DFT results

r²SCAN+rVV10 gives BiCrBPTe6 in Pca21, #29 an average volume per atom of 26.0 A^3/atom.